DFT results

3C-silicon carbide, Ni at the C position, q = +2, Ni relaxed off-site to a vacancy–interstitial-like geometry, no electron–phonon scattering, defect density 1e20 cm⁻³; PBEsol (partly with r2SCAN force constants) + T-matrix and Boltzmann transport (remark: the same calculation in r2SCAN missed its lab check on dopants that give free carriers; the defect's scattering is probably a little low; may not be converged in the phonon mesh; from a small supercell, whose images affect the defect strongly); suppression of the phonon thermal conductivity at room temperature 67 %; thermal resistivity increment ΔW (300 K) 4.3 m K/kW